Calculated properties

| Crystal | System | Theory | Remark | Result |
|---|---|---|---|---|
| the gas-phase oxidative addition Pt(CH3)2(cod) + CH4 → PtH(CH3)3(cod) | cod: 1,5-cyclooctadiene | transition-state theory with Eckart tunneling on r2SCAN-D4//ωB97X-D3(BJ) | the same calculation in ωB97M-V missed its lab check on rates; may be far slower at low pressure | log10 of the rate constant in cm³ molecule⁻¹ s⁻¹ (100 °C, high-pressure limit) -41.3; log10 of the rate constant in cm³ molecule⁻¹ s⁻¹ (200 °C, high-pressure limit) -35.5; log10 of the rate constant in cm³ molecule⁻¹ s⁻¹ (300 °C, high-pressure limit) -31.6; log10 of the rate constant in cm³ molecule⁻¹ s⁻¹ (400 °C, high-pressure limit) -28.8 |
| diamond cubic silicon | point defect Nb_Si, total magnetic moment 1 μB for q = 0 and 2 μB for q = -1 | HISS | such values missed their lab check | relaxation energy (charge 0, from the geometry of charge -1) 0.03 eV; Huang Rhys factor (charge 0, from the geometry of charge -1) 1.2; effective phonon energy (charge 0, along the 0/-1 configuration coordinate) 28 meV; relaxation energy (charge -1, from the geometry of charge 0) 0.03 eV; Huang Rhys factor (charge -1, from the geometry of charge 0) 1.2; effective phonon energy (charge -1, along the 0/-1 configuration coordinate) 28 meV |